crystal  symmetry  functional  shear modulus [GPa]  Young modulus [GPa]
CoNa2Sn5  I-42d  r2SCAN  21  54